Computed values

formula	symmetry	system	theory	remark	electron effective mass m* [mₑ]
Y2ScGaN4	R-3m	-	DFT (PBEsol)	-	0.30
MgCd<sub>6</sub>SeTe<sub>6</sub>	Cm, no. 8	-	DFT (PBE)	-	0.07
Pt<sub>3</sub>Cs<sub>2</sub>S<sub>2</sub>Se<sub>2</sub>	Fmm2, no. 42	-1% (001) biaxial strain	DFT (PBE)	doubtful	1.05
MoWS<sub>4</sub>	Cm, no. 8	(100) plane strained biaxially by -3.6%, remaining dimensions unchanged	r2SCAN+D3(BJ)	doubtful	0.48
Ti<sub>3</sub>SrBa<sub>2</sub>O<sub>9</sub>	Cmmm, no. 65	-	GLLB-SC	-	0.77
Li2BiNbO6	R3	+1% uniaxial strain along [0001]	GLLB-SC	-	0.70
Y<sub>2</sub>GeSiO<sub>7</sub>	Cm, no. 8	-0.75% (010) biaxial strain	DFT (PBE)	-	0.49
Au<sub>3</sub>LiO<sub>2</sub>	R-3m, no. 166	-	DFT-LDA	-	0.57
ScGe<sub>2</sub>SbS<sub>5</sub>	P3m1, no. 156	-	SCAN	doubtful	0.84
SnSi<sub>2</sub>O<sub>6</sub>	C2, no. 5	8 GPa	GLLB-SC	-	0.52
Na2SrSnO4	P-6m2	+0.8% uniaxial strain along [0001]	GLLB-SC	-	0.65
Mg<sub>2</sub>BeS<sub>2</sub>Se	P3m1, no. 156	-	DFT (PBE)	-	0.26